First-principles data

Within r2SCAN-D4//ωB97X-D3(BJ), the post-reactive complex for Ti(CH₃)Cl₃ + BH₃ → TiHCl₃ + BH₂CH₃ (ligand exchange, gas phase) (2S+1 = 1) (remark: not checked against measurements) is found to have a 298 K enthalpy referenced to the isolated reactants of -178.3 kJ mol⁻¹.
the product complex of the gas-phase protolysis Mo(CH2CHCH2)Cp(CO)2 + HCl → Mo(CH2CHCH2)Cl(CO)2 + CpH (2S+1 = 1) was studied in r2SCAN-D4//ωB97X-D3(BJ) (remark: not checked against measurements), where its 298 K enthalpy referenced to the isolated reactants equals 24.4 kJ mol⁻¹.
Within r2SCAN-D4//ωB97X-D3(BJ), the product complex of the gas-phase reaction HfCp2Cl2 + SiF(OH)(OSiH3)2 → Hf(OSiF(OSiH3)2)CpCl2 + CpH (singlet; second reactant: a molecular model of a silanol beside a fluoride; surface modeled: silica) (remark: not checked against measurements) is found to have a 298 K enthalpy referenced to the isolated reactants of -55.1 kJ mol⁻¹.
Within PBE0-D3(BJ)//ωB97X-D3(BJ), the product complex of the gas-phase reaction RuCp2 + Si(CH3)(OSiH3)3 → Ru(CH3)Cp + Si(OSiH3)3(cyclo[CHCHCHCHCH]) (singlet; second reactant: a molecular model of a methyl; surface modeled: a low-k organosilicate) (remark: not checked against measurements) is found to have a 298 K enthalpy referenced to the isolated reactants of 194.1 kJ mol⁻¹.
the association complex formed by MoOF₄ and Al(CH₃)₃ in the gas phase before they exchange ligands to yield MoO(CH₃)F₃ and Al(CH₃)₂F (2S+1 = 1) was studied in ωB97M-V//ωB97X-D3(BJ) (remark: not checked against measurements), where its 298 K enthalpy referenced to the isolated reactants equals -26.2 kJ mol⁻¹.
the pre-reactive complex for the oxidative addition reaction PtCl₂(CO) + N₂H₄ → Pt(NH₂)₂Cl₂(CO) in the gas phase (2S+1 = 1) was studied in r2SCAN-D4//ωB97X-D3(BJ) (remark: not checked against measurements), where its 298 K enthalpy referenced to the isolated reactants equals -210.2 kJ mol⁻¹.
an intermediate complex in the ligand exchange SnCl₂ + Al(CH₃)₃ → Sn(CH₃)Cl + Al(CH₃)₂Cl in the gas phase (singlet, both breaking and forming bonds present) was studied in ωB97M-V//ωB97X-D3(BJ) (remark: not checked against measurements), where its 298 K enthalpy referenced to the isolated reactants equals -85.2 kJ mol⁻¹.
Within PW6B95-D3(BJ)//ωB97X-D3(BJ), the reactant complex of the gas-phase reaction HfCp2Cl2 + SiH3OSiOSiH3 → Hf(SiCl(OSiH3)2)Cp2Cl (singlet; second reactant: a molecular model of a twofold Si, which is a silylene; surface modeled: silica) (remark: not checked against measurements) is found to have a 298 K enthalpy referenced to the isolated reactants of -35.1 kJ mol⁻¹.
Within PW6B95-D3(BJ)//ωB97X-D3(BJ), an intermediate in the SiH₃SiCl₃ + HN(CH₃)₂ channel of the gas-phase SiH₃N(CH₃)₂ + SiHCl₃ reaction (total spin 0, its only reacting bonds being the reactant-side Si-N and the product-side H-N) (remark: not checked against measurements) is found to have a 298 K enthalpy referenced to the isolated reactants of 76.8 kJ mol⁻¹.
Within PW6B95-D3(BJ)//ωB97X-D3(BJ), an intermediate of the gas-phase ligand exchange ScCp2Cl + BH3 → ScHCp2 + BH2Cl (singlet, with both the old and the new bonds) (remark: not checked against measurements) is found to have a 298 K enthalpy referenced to the isolated reactants of -117.2 kJ mol⁻¹.
Within PBE0-D3(BJ)//ωB97X-D3(BJ), the reactant complex of the gas-phase reaction Si(OCH3)3(CH2CH2CH3) + cyclo[NHSiH2NHSiH2] → Si(OCH3)2(CH2CH2CH3)(cyclo[NSiH2NHSiH2]) + CH3OH (singlet; second reactant: a molecular model of a silazane ring of two Si; surface modeled: silicon nitride) (remark: not checked against measurements; a structure keeps a stray imaginary mode) is found to have a 298 K enthalpy referenced to the isolated reactants of -29.8 kJ mol⁻¹.
the product complex of the gas-phase ligand exchange Ir(acac)(CO)2 + BH3 → IrH(CO)2 + BH2OC(CH3)(CHC(CH3)(O)) (singlet; acac: acetylacetonate) was studied in ωB97M-V//ωB97X-D3(BJ) (remark: not checked against measurements), where its 298 K enthalpy referenced to the isolated reactants equals -109.2 kJ mol⁻¹.
the reactant complex of the gas-phase abstraction Al(C2H5)3 + CH3 → Al(C2H4)(C2H5)2 + CH4 (doublet) was studied in ωB97M-V//ωB97X-D3(BJ) (remark: not checked against measurements), where its 298 K enthalpy referenced to the isolated reactants equals -64.4 kJ mol⁻¹.
Within PBE0-D3(BJ)//ωB97X-D3(BJ), the reactant complex of the gas-phase reaction RuO4 + Si(NH2)(OSiH3)3 → RuO3(OSi(OSiH3)3)(NH2) (singlet; second reactant: a molecular model of an amino group on oxide; surface modeled: silicon oxynitride) (remark: not checked against measurements) is found to have a 298 K enthalpy referenced to the isolated reactants of -19.9 kJ mol⁻¹.
the prereaction complex for gas-phase formation of BCl₂OCH(CH₃)₂ and HCl from BCl₃ and CH₃CH(CH₃)OH by protonolysis (2S+1 = 1) was studied in PW6B95-D3(BJ)//ωB97X-D3(BJ) (remark: not checked against measurements), where its 298 K enthalpy referenced to the isolated reactants equals -52.5 kJ mol⁻¹.
Within PBE0-D3(BJ)//ωB97X-D3(BJ), an intermediate of the gas-phase reaction Hf(N(CH3)2)4 + cyclo[NHSiH2NHSiH2] → Hf(NHSiH2NHSiH2N(CH3)2)(N(CH3)2)3 (singlet, with both the old and the new bonds; second reactant: a molecular model of a silazane ring of two Si; surface modeled: silicon nitride) (remark: not checked against measurements; a structure keeps a stray imaginary mode) is found to have a 298 K enthalpy referenced to the isolated reactants of -77.5 kJ mol⁻¹.
the prereaction complex for gas-phase formation of Ta(HCOO)F₄ and HF from TaF₅ and HCOOH by protonolysis (2S+1 = 1) was studied in r2SCAN-D4//ωB97X-D3(BJ) (remark: not checked against measurements), where its 298 K enthalpy referenced to the isolated reactants equals -111.1 kJ mol⁻¹.
the reactant complex of the gas-phase insertion Al(CH3CH(CH3)O)(CH3)2 + SiH2 → Al(CH3CH(CH3)O)(SiH2CH3)(CH3) (singlet) was studied in PW6B95-D3(BJ)//ωB97X-D3(BJ) (remark: not checked against measurements), where its 298 K enthalpy referenced to the isolated reactants equals -74.3 kJ mol⁻¹.
Within r2SCAN-D4//ωB97X-D3(BJ), the prereaction complex for gas-phase formation of Mo(HCOO)Cl₄ and HCl from MoCl₅ and HCOOH by protonolysis (doublet state) (remark: not checked against measurements) is found to have a 298 K enthalpy referenced to the isolated reactants of -74.7 kJ mol⁻¹.
Within r2SCAN-D4//ωB97X-D3(BJ), the complex formed between MoOF₄ and SiH(OSiH₃)₃ in the gas phase before they react to yield MoH(O)F₃ and SiF(OSiH₃)₃ (singlet; second reactant: a molecular model of a hydride; surface modeled: silica) (remark: not checked against measurements) is found to have a 298 K enthalpy referenced to the isolated reactants of -54.2 kJ mol⁻¹.
Within PBE0-D3(BJ)//ωB97X-D3(BJ), the reactant complex of the gas-phase abstraction Ru(CH2CHCHCH2)(PhEt) + CH3 → Ru(cyclo[C(CHCH3)CHCHCHCHCH])(CH2CHCHCH2) + CH4 (doublet; PhEt: ethylbenzene) (remark: not checked against measurements) is found to have a 298 K enthalpy referenced to the isolated reactants of -8.1 kJ mol⁻¹.
Within ωB97M-V//ωB97X-D3(BJ), an intermediate of the gas-phase ligand exchange Rh(acac)3 + BH3 → RhH(acac)2 + BH2OC(CH3)(CHC(CH3)(O)) (singlet, with both the old and the new bonds; acac: acetylacetonate) (remark: not checked against measurements) is found to have a 298 K enthalpy referenced to the isolated reactants of -73.3 kJ mol⁻¹.
Within ωB97M-V//ωB97X-D3(BJ), the product complex of the gas-phase reaction Al(CH3)3 + Si(OH)3(Si(OH)3) → Al(Si(OH)3)(CH3)2 + Si(OH)3(CH3) (singlet; second reactant: a molecular model of an oxygen vacancy, which is an Si-Si bond; surface modeled: silica) (remark: not checked against measurements) is found to have a 298 K enthalpy referenced to the isolated reactants of -144.7 kJ mol⁻¹.
the reactant complex of the gas-phase reaction Ru(cymene) + Si(OH)4 → RuH(OSi(OH)3)(cymene) (triplet; second reactant: a molecular model of a silanol, in a model with no Si-H; surface modeled: silica; cymene: p-cymene) was studied in PW6B95-D3(BJ)//ωB97X-D3(BJ) (ωB97X-V for some structures) (remark: not checked against measurements), where its 298 K enthalpy referenced to the isolated reactants equals -71.7 kJ mol⁻¹.